{"formula": "orthorhombic AlBN2", "sg": "Amm2", "case": "at 1 GPa", "xc": "r²SCAN0", "theoretical direct band gap [eV]": 5.419}